Computed values

HSE06@PBE predicts that a 2D sheet of molybdenum telluride MoTe<sub>2</sub> has an EA of 3.41 eV.
r²SCAN gives TiIn (Pm-3m) (remark: doubtful) a density of states within about 0.2 eV of the Fermi energy of 1.037 states/eV per atom and a maximum spin magnetic moment on a single atom of 0.380 μB.
GGA-PBEsol predicts that Al4 As1 P1 Sb2 (Pmm2, No. 25) (at 2 GPa) has a calculated E<sub>g</sub> of 0.54 eV.
LDA gives Li<sub>2</sub>AgPd intermetallic (Fm-3m, No. 225) a theoretical density of 7.308 g/cm3, an average nearest-neighbor distance of 2.563 angstrom, a length of lattice vector a of 5.919 angstrom and a mean distance between the palladium site and the 8 closest atoms of 2.563 angstrom.